r2SCAN+rVV10 run on Cs3BiF (P21/c) finished: electron occupation of the 5p subshell per cesium atom = 5.9, centroid of the occupied Cs 5p PDOS (E_VBM = 0) = -10.14 eV, electron occupation of the 6s subshell per bismuth atom = 1.8, centroid of the occupied Bi 6s PDOS (E_VBM = 0) = -9.63 eV, electron occupation of the 6p subshell per bismuth atom = 4.3, centroid of the occupied Bi 6p PDOS (E_VBM = 0) = -0.95 eV
r²SCAN run on NaLi3Pa2Se6 (C2/m, #12) finished: electron occupation of the 6d subshell per protactinium atom = 2.4, electron occupation of the 5f subshell per protactinium atom = 1.8, centroid of the occupied Pa 5f PDOS (E_VBM = 0) = -1.02 eV, electron occupation of the 4p subshell per selenium atom = 4.7, centroid of the occupied Se 4p PDOS (E_VBM = 0) = -2.97 eV
r2SCAN+rVV10 run on BaAg2SnSe4 (I222, #23) finished: electron occupation of the 5p subshell per tin atom = 2.1, electron occupation of the 4p subshell per selenium atom = 4.8, centroid of the occupied Se 4p PDOS (E_VBM = 0) = -3.43 eV
r²SCAN run on FePdAu (Cmcm, #63) finished: electron occupation of the 3d subshell per iron atom = 6.5, band center ε_3d − EF of occupied Fe states = -3.37 eV, electron occupation of the 4d subshell per palladium atom = 9.4, band center ε_4d − EF of occupied Pd states = -3.09 eV, electron occupation of the 5d subshell per gold atom = 9.7, band center ε_5d − EF of occupied Au states = -4.81 eV
r²SCAN run on NaCd(BF4)F2 (C2, #5) finished: electron occupation of the 4d subshell per cadmium atom = 10, centroid of the occupied Cd 4d PDOS (E_VBM = 0) = -4.98 eV, electron occupation of the 2p subshell per boron atom = 0.8, centroid of the occupied B 2p PDOS (E_VBM = 0) = -5.35 eV, electron occupation of the 2p subshell per fluorine atom = 5.6, centroid of the occupied F 2p PDOS (E_VBM = 0) = -2.53 eV
r²SCAN run on Cu3Te2Se (Imm2, #44) finished: electron occupation of the 3d subshell per copper atom = 9.7, band center ε_3d − EF of occupied Cu states = -2.71 eV, electron occupation of the 5s subshell per tellurium atom = 1.8, band center ε_5s − EF of occupied Te states = -11.35 eV, electron occupation of the 5p subshell per tellurium atom = 4.5, band center ε_5p − EF of occupied Te states = -2.85 eV
r2SCAN+rVV10 run on C16H16O5 (C2, #5) finished: electron occupation of the 2p subshell per carbon atom = 2.7, centroid of the occupied C 2p PDOS (E_VBM = 0) = -4.90 eV, electron occupation of the 1s subshell per hydrogen atom = 0.7, centroid of the occupied H 1s PDOS (E_VBM = 0) = -5.28 eV, electron occupation of the 2p subshell per oxygen atom = 4.5, centroid of the occupied O 2p PDOS (E_VBM = 0) = -3.85 eV
r²SCAN run on Sc4S (R-3m, #166) finished: electron occupation of the 3d subshell per scandium atom = 1.9, band center ε_3d − EF of occupied Sc states = -1.31 eV, electron occupation of the 3p subshell per sulfur atom = 4.7, band center ε_3p − EF of occupied S states = -5.40 eV
r²SCAN run on La2Ni (P-62m, #189) finished: electron occupation of the 5d subshell per lanthanum atom = 2.4, band center ε_5d − EF of occupied La states = -1.51 eV, electron occupation of the 4f subshell per lanthanum atom = 0.2, band center ε_4f − EF of occupied La states = -1.38 eV, electron occupation of the 3d subshell per nickel atom = 8.8, band center ε_3d − EF of occupied Ni states = -1.93 eV
r²SCAN run on BiZrIrO6 (P-31c, #163) finished: electron occupation of the 5d subshell per iridium atom = 6.4, band center ε_5d − EF of occupied Ir states = -4.52 eV, electron occupation of the 2p subshell per oxygen atom = 4.9, band center ε_2p − EF of occupied O states = -3.96 eV
r2SCAN+rVV10 run on SnO (Pmn21) finished: electron occupation of the 5s subshell per tin atom = 1.5, centroid of the occupied Sn 5s PDOS (E_VBM = 0) = -4.75 eV, electron occupation of the 5p subshell per tin atom = 1.3, centroid of the occupied Sn 5p PDOS (E_VBM = 0) = -3.25 eV, electron occupation of the 2p subshell per oxygen atom = 5.0, centroid of the occupied O 2p PDOS (E_VBM = 0) = -4.04 eV
r²SCAN run on Ce6ZnSi2S14 (P3) finished: electron occupation of the 3p subshell per sulfur atom = 4.7, centroid of the occupied S 3p PDOS (E_VBM = 0) = -3.29 eV